Calculated properties

Crystal & Symmetry & Case & Theory & Remark & Result \\
\hline
gas-phase dissociation Ru(allyl)Br(CO)3 → RuBr(CO)3 + allyl & - & - & B2GP-PLYP-D3(BJ)//ωB97X-D3(BJ) & not checked against measurements & D_0 2.89 eV \\
gaseous RuI3 & - & name: ruthenium triiodide & ωB97M-V without VV10//ωB97X-D3(BJ) & - & electric dipole moment 0.24 D \\
a-In–Ga–Zn–O with cation ratio In:Ga:Zn = 2:1:1 & - & Ga atom (bonded to 4 O; 3.45 Å from the defect) at an O vacancy (charge 0; the missing O was bonded to 2 In and 2 Zn; nearest metals In at 1.3 Å, In at 1.8 Å, Zn at 2.3 Å, Zn at 2.7 Å and Ga at 3.5 Å) & LAK on r2SCAN geometries & such values missed their lab check; a learned potential made the glass; includes a lasting rearrangement of the glass & quadrupole interaction constant C_Q of the ⁷¹Ga nucleus -29.8 MHz \\
clean W(110) & - & ordered monolayer of the alcohol C12H26O (R-OH → RO* + ½ H2, R = dodecyl), 4.04 molecules per nm², 2 per cell & rev-vdW-DF2 & not checked against measurements & per-molecule reaction energy ΔE$_{r}$ (from the uncoated surface and gaseous reactant, ΔE$_{r}$ < 0 favorable) -2.49 eV; monolayer formation energy per unit area from the uncoated surface and the gas (negative if favourable) -10.1 eV/nm²; work function of the surface without the monolayer 5.07 eV \\
gaseous IrFCl⁺ & - & quintet, cation of: chlorofluoroiridium & ωB97X-D3(BJ) & - & harmonic vibrational wavenumber (mode 1 of 4, in increasing order) 82 cm-1; harmonic vibrational wavenumber (mode 2 of 4, in increasing order) 84 cm-1; harmonic vibrational wavenumber (mode 3 of 4, in increasing order) 492 cm-1; harmonic vibrational wavenumber (mode 4 of 4, in increasing order) 742 cm-1 \\
polar orthorhombic (Pca21) HfO2 with Sr on 6.25% of the cation sites and compensating vacancies on 3.12% of the O sites & - & (001) film at -2% biaxial strain, one quasi-random Hf30Sr2O62 cell, single domain, axis 1 the long one and 3 along the polarization as counted from fluorite & r2SCAN & not checked against measurements & e$_{33}$ -0.76 C m⁻²; e$_{31}$ -0.85 C m⁻²; e$_{32}$ -1.67 C m⁻²; e$_{15}$ -0.10 C m⁻²; e$_{24}$ 0.56 C m⁻² \\
Ga$_{2}$O$_{3}$ with an amorphous structure & - & O atom (bonded to 3 Ga at 1.85 to 1.91 Å) (the higher in coupling of 2 such), defect-free, quenched sample 1 & r2SCAN with semicore states & such values missed their lab check; a learned potential made the glass & ¹⁷O C_Q 5.79 MHz \\
a 5-layer stack of WSe2 in AbA BcB CaC AcA CaC stacking & - & sites lettered from the bottom, anions in capitals & rev-vdW-DF2 & not checked against measurements & VB edge position relative to E$_{vac}$ on the upper side -5.104 eV; energy of the conduction band bottom with the top-side vacuum level set to zero -4.065 eV \\
hydroxylated α-cristobalite SiO$_{2}$(101) (single silanols, 4.9 OH/nm²) & - & band of the bend of NH bonded to Hf and N (mixed with the Hf-N stretch of NH bonded to Hf and N; the lower in wavenumber of 2 such; one mode per cell) at the reacting site after the step O-HfCl3* + N2H4 → O-HfCl2(NHNH2)* + HCl (earlier: HfCl4 binds at O-H and loses Cl as HCl), 1.6 nm² cell & r2SCAN+rVV10 & not checked against measurements; the product may have lower forms; less sure, as it couples to atoms that were held & I$_{IR}$ per cell (E ⊥ surface) 2.5 km/mol \\
the reaction Ta(N(CH3)2)5(NH2)* → Ta(N(CH3)2)4(NH2)* + N(CH3)2* on N-terminated ε-TaN(10-11) & - & - & rev-vdW-DF2 & this method missed its lab check & activation barrier relative to the adsorbed reactant 0.22 eV \\
SiCl(CH$_{3}$)$_{3}$ adsorbed on the Ni(111) surface & - & - & RPBE//rev-vdW-DF2 & the same calculation in rev-vdW-DF2 missed its lab check & E$_{ad}$ (negative = bound) 0.34 eV; formation energy w.r.t. CH$_{4}$(g) + SiH$_{4}$(g) + HCl(g) + H$_{2}$(g) 0.43 eV \\
K & Cmcm & r2SCAN structure, axes a < b < c & r2SCAN & in the main functional it relaxed into a higher symmetry & ballistic-limit conductance per cross-sectional area, current crossing the (001) plane 0.325 ×10¹⁵ S/m²; ballistic-limit conductance per cross-sectional area, current crossing the (100) plane 0.326 ×10¹⁵ S/m²; ballistic-limit conductance per cross-sectional area, current crossing the (010) plane 0.326 ×10¹⁵ S/m²; ballistic-limit conductance per cross-sectional area, current crossing the (110) plane 0.326 ×10¹⁵ S/m²; ballistic-limit conductance per cross-sectional area, current crossing the (101) plane 0.327 ×10¹⁵ S/m²; ballistic-limit conductance per cross-sectional area, current crossing the (011) plane 0.326 ×10¹⁵ S/m² \\
near-interface oxygen vacancy in a-Al$_{2}$O$_{3}$/a-SiO$_{2}$ & - & 0.5 Å into the amorphous SiO2 from interface 1, total charge +1, reaction: H in the O vacancy → the vacancy + H on a nearby anion & r2SCAN & one path at one site in one model; more than one step, with one saddle converged; the products have a lower arrangement; not checked against measurements & reverse activation energy 0.44 eV \\
Cl on O's site in amorphous In2O3 & - & at an O site originally bonded to In at 2.10 Å, In at 2.18 Å, In at 2.21 Å, In at 2.22 Å, Fermi level at the conduction band minimum, against ½Cl2 and ½O2 & HSE06 & a learned potential made the glass; not checked against measurements; one site in one model & charged-state formation energy (q = +1) 1.13 eV \\
bare TiN(100) & - & F atom (bonded to B) of intact adsorbed BF3, coverage 0.86 per nm² & RPBE ΔSCF on r2SCAN+rVV10 geometries & not checked against measurements & F 1s binding energy plus the adsorbate-free surface's work function minus the 1s binding energy of F bonded to B in gaseous BF$_{3}$ -5.18 eV \\
a-Si$_{3}$N$_{4}$ with 4.3 NH$_{2}$/nm² and 4.3 NH/nm² & - & pyridine adsorbed, 1.16 nm² cell & transition-state theory on rev-vdW-DF2//r2SCAN+rVV10 & not checked against measurements; one patch of a glass that a learned potential made; the slab has a lower form & k$_{B}$ T² d ln k$_{des}$/dT for molecular desorption at 250 °C 0.51 eV; log10(k$_{des}$/s⁻¹) for molecular desorption at 150 °C 10.9; log10(k$_{des}$/s⁻¹) for molecular desorption at 250 °C 12.1; log10(k$_{des}$/s⁻¹) for molecular desorption at 350 °C 12.9 \\
InGaZnO$_{4}$ with an amorphous structure & - & O atom (neighbours Ga at 1.81 Å (which has 4 O), Ga at 1.94 Å (5 O), In at 2.07 Å (5 O)), defect-free, quenched sample 6 & r2SCAN & not checked against measurements; a learned potential made the glass & initial-state O 1s binding energy relative to the average for oxygen in the defect-free film 0.12 eV \\
cubic scandium(III) oxide & - & H at an interstitial site (H$_{\mathrm{i}}$), charge +1, atom: Sc with 6 O at 2.06 to 2.20 Å and 1 H at 2.15 Å, 2.1 Å from the defect & r2SCAN & - & ground-state q$_{Bader}$(Sc) 2.05 e; defect-induced change in the Bader charge on scandium -0.02 e \\
Si$_{0.5}$Ge$_{0.5}$(100)-(2×1) with one H per dimer atom, at an adsorbed HCl amount of 0.8 nm⁻² & - & removal of one surface atom as SiH2(g), 1.23 nm² cell & r2SCAN+rVV10 & not checked against measurements; a rebuilt layer, which a real surface needn't reach; an upper bound; one random arrangement of the alloy & ΔE$_{removal}$ at the most favorable site found, with any ligands drawn from the surface 4.92 eV \\
hydrogenated amorphous silicon carbonitride (SiCN:H) with 39% H (modelled as Si36N22C28H54) & - & reaction Si-H + HF → Si-F + H2 of one molecule with one Si-H bond, at one 1.5 Å bond picked for a low transition state, with the attacked Si bonded to 1 H, 2 N and 1 C, and the leaving H to 1 Si & PBE0-D3(BJ) on r2SCAN+rVV10 geometries & the glass is a bond-switching model; the highest of 2 saddles & calculated Γ-point band gap of the cell at the transition state 5.43 eV \\
amorphous ternary oxide containing indium and gallium in a mole ratio of 2 to 1 & - & In atom (bonded to 6 O at 2.05 to 2.45 Å), defect-free, quenched sample 2 & HSE06 on r2SCAN geometries & such values missed their lab check, which had only other elements; a learned potential made the glass & ¹¹⁵In nuclear quadrupole coupling constant (C_Q) 342 MHz \\
O-site N dopant in amorphous InGaZnO (In/Ga/Zn = 1/1/2) & - & charge +1, as N bonded to an O, with O bonded to Ga at 1.89 Å, and N bonded to Zn at 2.02 Å, In at 2.06 Å, In at 2.10 Å & r2SCAN & a learned potential made the glass & O-N bond length 1.507 angstrom; harmonic frequency of the defect's highest localized mode with the host clamped 794 cm-1; Bader charge on that O atom -0.84 e; Bader charge on that N atom -0.86 e \\
bare Mo(110) versus amorphous HfO2 with 6.7 OH per nm² & - & initial uptake of MoCl5 after the inhibitor butylphosphonic acid (100 Pa; a full layer wherever it stays), precursor at 10 Pa & transition-state theory on optB88-vdW//r2SCAN+rVV10 (no better than guessing on published processes) & r2SCAN+rVV10 missed its lab check on sticking probabilities; first steps on ideal surfaces, not a film's selectivity; one patch of a glass that a learned potential made; the limits are for a further step that takes 1 s or no time; this approach missed its lab check on selectivity; uptake on HfO2 may be too high & lower limit of the common logarithm of the Mo(110)-to-HfO$_{2}$ uptake-rate ratio at 250 °C -32.8; upper bound of log_10(r_Mo(110)/r_HfO$_{2}$), r = uptake rate, at 250 °C 6.0 \\
interstitial O near the interface of amorphous SiO2 on amorphous InGaZnO4 & - & 1.1 Å into the amorphous InGaZnO4 from interface 2, bonded to 3 In at charge +2, bonded to 1 Ga + 2 Zn at charge -2 & HSE06 & one site in one model; the defect moves or rebonds away from this site; this method missed its lab check & isotropic 17O hyperfine splitting constant of the atom bearing the most spin density, in the +2 charge state -44.1 MHz \\